Simulation summary

According to r²SCAN, ordered Al0.5Ga0.5Ge2Sb (I-4, no. 82) has a formation enthalpy of 0.00 eV atom⁻¹.

At the LDA level, NbVNi6 (P-6m2) (remark: doubtful: it includes the strain energy of another functional's geometry) shows a formation enthalpy of -0.27 eV atom⁻¹.

According to rev-vdW-DF2, ordered In0.5Al0.5Se0.75Te0.25 (Pm, no. 6) has a formation enthalpy of -0.54 eV atom⁻¹.

At the LDA level, MgCu2GeSe4 (I-42m, no. 121) (remark: doubtful: it includes the strain energy of another functional's geometry) shows a formation enthalpy of -0.45 eV atom⁻¹.

According to LDA, Cs2AlH3F2 (Amm2, no. 38) (remark: doubtful: it includes the strain energy of another functional's geometry) has a formation enthalpy of -1.58 eV atom⁻¹.

According to r²SCAN, ordered Hf0.5Zr1.5N2O (Amm2, no. 38) has a formation enthalpy of -2.44 eV atom⁻¹.

According to SevenNet-0+D3(BJ) (machine-learned potential), a sheet of SrS2O6 (R3) (1 layer) has a formation enthalpy of -1.83 eV atom⁻¹.

According to vdW-DF2, AuTe2Cl (Cm) (remark: doubtful: it includes the strain energy of another functional's geometry) has a formation enthalpy of -0.27 eV atom⁻¹.

According to HSE, LaScV2O8 (I-4m2, no. 119) has a formation enthalpy of -3.07 eV atom⁻¹.

According to GGA-PBEsol, Ba2AuCuAs2 (P-6m2) has a formation enthalpy of -0.84 eV atom⁻¹.

At the PET-OMAD-S (machine-learned potential) level, LaYAgCu (F-43m, no. 216) shows a formation enthalpy of -0.21 eV atom⁻¹.

At the r2SCAN+D3(BJ)-ATM level, Sc2BiSbO8 (Cmmm, no. 65) shows a formation enthalpy of -2.39 eV atom⁻¹.

At the PET-OMat-S+D3(BJ) (machine-learned potential) level, Pt2I3Br2Cl (P1) shows a formation enthalpy of -0.48 eV atom⁻¹.

At the GGA-PBEsol level, Fe9Se2S6 (I4/mmm, no. 139) shows a formation enthalpy of -0.43 eV atom⁻¹.

According to GGA-PBEsol, Rb2PbCd2Se4 (C2/m) has a formation enthalpy of -0.79 eV atom⁻¹.

According to SCAN+rVV10, Y2CoZn (Fm-3m) (remark: doubtful: it includes the strain energy of another functional's geometry) has a formation enthalpy of -0.22 eV atom⁻¹.

At the GGA-PBEsol level, CeHg (Pm-3m, no. 221) shows a formation enthalpy of -0.27 eV atom⁻¹.

According to HSE, Mg3Ag2Ga9 (Immm, no. 71) has a formation enthalpy of -0.08 eV atom⁻¹.

At the r2SCAN+SOC level, Sn3Cu2Ag (R-3c, no. 167) shows a formation enthalpy of 0.07 eV atom⁻¹.

At the vdW-DF2 level, a freestanding sheet of ordered In0.75Ga0.25Se0.75S0.25 (Pmc21, no. 26) (1 layer) (remark: doubtful: it includes the strain energy of another functional's geometry) shows a formation enthalpy of -0.44 eV atom⁻¹.

At the MACE-MPA-0 (machine-learned potential) level, ScHf3C2S2 (P3m1, no. 156) shows a formation enthalpy of -1.39 eV atom⁻¹.

At the GGA-PBEsol level, SrPt2In2 (P21/m) shows a formation enthalpy of -0.67 eV atom⁻¹.

According to MACE-MPA-0 (machine-learned potential), V5Mo (C2/m, no. 12) has a formation enthalpy of -0.05 eV atom⁻¹.

According to optB88-vdW, Si8C2Sn5Ge (Amm2) (remark: doubtful: it includes the strain energy of another functional's geometry) has a formation enthalpy of 0.39 eV atom⁻¹.

At the r²SCAN level, Sc3Pd2Cu (P4/mmm) shows a formation enthalpy of -0.72 eV atom⁻¹.

At the HSE level, ordered Mg0.5Hg0.25Zn0.25Se0.5S0.5 (C2, no. 5) shows a formation enthalpy of -1.02 eV atom⁻¹.

At the PET-OMat-S (machine-learned potential) level, Ag2SiSe3 (P21/c, no. 14) shows a formation enthalpy of -0.27 eV atom⁻¹.

According to GGA-PBEsol, ordered LaCo2Si0.5Ge0.5N (Amm2, no. 38) has a formation enthalpy of -0.77 eV atom⁻¹.

According to PET-OMat-S (machine-learned potential), SrPtCuGa2 (P4/nmm) has a formation enthalpy of -0.59 eV atom⁻¹.

At the GGA-PBEsol level, In2Al2GaP3S3 (Pmm2, no. 25) shows a formation enthalpy of -0.54 eV atom⁻¹.

At the r2SCAN+rVV10 level, HfTaS2Se2 (Cm, no. 8) (remark: doubtful: it includes the strain energy of another functional's geometry) shows a formation enthalpy of -1.36 eV atom⁻¹.

At the LDA level, CsRb2ScF6 (Fm-3m, no. 225) shows a formation enthalpy of -3.41 eV atom⁻¹.